Simulation summary

Task: estimate the r²SCAN result for PdAuBi (#107).
Answer: volume 20.1 Å³ per atom

Task: estimate the r²SCAN+U result for Co2Pt2O7 (Fd-3m).
Answer: magnetisation 0.41 T and spin polarisation at Fermi level 100 %

Task: estimate the r²SCAN+U result for NiCrSbO6 (#102).
Answer: quadrupole coupling size (Cr) 21.7 MHz, highest NQR line (Cr) 11.8 MHz, field gradient Vzz (Sb) -6.63 ×10²¹ V/m², field gradient's asymmetry (Sb) 1, quadrupole coupling size (Sb) 87.0 MHz and highest NQR line (Sb) 23.0 MHz

Q: What does r²SCAN give for La3Ga2Sn3 (#63)?
A: The energy of formation is -0.82 eV per atom.